monoclinic ZrO2 (P21/c), Cl on O's site next to interstitial F, charge -1, spin 1/2, on the O site with 3 Zr at a mean 2.09 Å, about C1 symmetry, nucleus: Zr with 7 O at 2.05 to 2.28 Å, 5.63 Å from the atom with the most spin | r2SCAN on HSE06 geometries (remark: not checked against measurements) | quadrupole interaction constant eQV_zz/h for zirconium-91: -23.4 MHz
reaction Zr(N(CH3)2)2* + H* → Zr(N(CH3)2)* + HN(CH3)2* on Al-terminated D023-ZrAl3(110) | optB88-vdW//rev-vdW-DF2 (remark: this method puts whole depositions too far uphill) | reaction energy for separately adsorbed reactants and products: 0.70 eV
cristobalite-like GeSe2 (#122), Ca incorporated on the Ge sublattice, with the pure elements as reservoirs | r2SCAN+rVV10 with HSE06 band edges (remark: not converged with the cell's size; not checked against measurements) | formation energy for EF in the middle of the band gap: -1.43 eV | thermodynamically stable charge state at EF = E_VBM + Eg/2: -2 e
amorphous gallium zinc oxide with an atomic Ga:Zn ratio of 1:2, Ga atom (neighbours O at 1.83, 1.85, 1.87 and 1.92 Å; nearest metal Ga at 3.13 Å; 2.21 Å from the defect) at interstitial H (charge +1; as a hydroxyl; nearest metals Ga at 2.2 Å, Ga at 2.4 Å, Zn at 2.5 Å, Zn at 2.7 Å and Zn at 2.9 Å) | LAK ΔSCF on r2SCAN geometries (remark: not checked against measurements; a learned potential made the glass; without the cell's charged background, about 0.2 eV higher per unit of positive charge) | Ga 2p BE shift vs. mean Ga BE of the defect-free film: 0.40 eV
beta-Si3N4, complex formed by C incorporated on the Si sublattice and Mg incorporated on the Si sublattice, in its lowest form at each charge | HSE06 (remark: the supercell may bias an open shell's anisotropy; not checked against measurements) | change in defect formation energy at -1.5% volumetric strain under hydrostatic deformation, charge state -1, Fermi level at the VBM: 110 meV | change in defect formation energy at +1.5% volumetric strain under hydrostatic deformation, charge state -1, Fermi level at the VBM: -124 meV | strain-induced shift in formation energy under -2% in-plane biaxial strain on (001), q = -1, EF = E_VBM: 368 meV | strain-induced shift in formation energy under +2% in-plane biaxial strain on (001), q = -1, EF = E_VBM: -558 meV | formation enthalpy change of the defect in charge state -1 with uniaxial loading along [100] to -1% strain, preferred orientation, Fermi energy at the valence-band edge: -62 meV | formation enthalpy change of the defect in charge state -1 with uniaxial loading along [100] to +1% strain, preferred orientation, Fermi energy at the valence-band edge: -187 meV
hydroxylated (0001) slab of wurtzite ZnO (bridging OH: 5.6 nm⁻²), surface O atom (bonded to H and Zn, and to Si of the adsorbate; donating an H bond to O; 0.5 Å above the adsorbate-free surface's top heavy atom) beside reacted SiH2I2 (split into SiH2 (on O) and 2 × I (on Zn)), coverage 0.92 per nm² | PBEsol ΔSCF on r2SCAN+rVV10 geometries (remark: its lab check passed, but had no case like this; the slab has an unscreened polarization field; the slab's own field lowers the top's lines by roughly 0.2 eV against the substrate's; other products may be lower) | O 1s core ionization energy (relative to the vacuum level of the surface with no adsorbate, calibrated using one experimental peak): 535.58 eV | ΔBE(O 1s) vs. the substrate peak: 2.06 eV
zircon-type HfSiO4, Fe incorporated on the Hf sublattice, charge +1, spin 7/2, about C1 symmetry, nucleus: Hf with 8 O at 2.06 to 2.30 Å, 3.84 Å from the atom with the most spin | r2SCAN on HSE06 geometries (remark: hardly checked against measurements for such a metal; the isotropic part lacks core polarization) | isotropic component of the ¹⁷⁷Hf hyperfine tensor: -2.35 MHz | ¹⁷⁷Hf dipolar HFC A_dip (A∥ = A_iso + 2A_dip): -0.12 MHz
bare buckled-dimer Ge(100)-p(2×2) surface, band of the antisymmetric deformation of CH3 bonded to N (mixed with the antisymmetric deformation of CH3 bonded to C; scissor of CH2 bonded to C and N; 7 modes per cell) at the reacting site after the step Hf(NEtMe)4 → Hf(NEtMe)3* + NEtMe*, 1.3 nm² cell | rev-vdW-DF2 (remark: the product may have lower forms) | mean harmonic wavenumber weighted by IR intensity: 1428 cm^-1
Ga vacancy decorated with H near the interface of a Si3N4 overlayer on the polar faces of Al0.25Ga0.75N, depth 3.2 Å in Al0.25Ga0.75N from interface 1 between metal-polar (0001) Al0.25Ga0.75N and Si3N4 | TASK (remark: one site in one model; shallow levels aren't counted; a broken-symmetry spin state) | charge state with minimum formation energy at the Al0.25Ga0.75N VBM: 1 e | lowest-energy charge state with the Fermi level at the Al0.25Ga0.75N CBM: -2 e
bare Au(111), ordered monolayer of the alcohol C4H10O (R-OH → RO* + ½ H2, R = butyl), 4.58 molecules per nm², 1 per cell | rev-vdW-DF2 (remark: this kind of calculation missed its lab check; such tilts were far too large; without the herringbone reconstruction) | tail-group tilt (from surface normal): 41 °
amorphous gallium zinc oxide with an atomic Ga:Zn ratio of 5:1, O atom (bonded to 3 Ga; 3.71 Å from the defect) at interstitial H (charge -1; as H on metal; nearest metals Ga at 1.6 Å, Ga at 2.3 Å, Ga at 2.8 Å, Ga at 2.9 Å and Zn at 3.0 Å) | HSE06 on r2SCAN geometries (remark: such values missed their lab check; a learned potential made the glass; usually not the lowest form at this charge) | C_Q(¹⁷O): 6.29 MHz
HfZrO4 (Pc), Zn on Hf's site, polar orthorhombic phase, Hf and Zr in alternate (001) planes, charge -1, spin 1/2, about C1 symmetry, nucleus: O with 1 Hf at 2.00 Å, 1 Zr at 2.09 Å and 1 Zn at 2.16 Å, 2.68 Å from the atom with the most spin | r2SCAN on HSE06 geometries (remark: this charge is never the stable one; in a test radical the isotropic part was over 25% off the all-electron value) | isotropic hyperfine interaction with the oxygen-17 nucleus: -10.3 MHz | axial component of the ¹⁷O hyperfine tensor, (A∥ − A_iso)/2: -10.4 MHz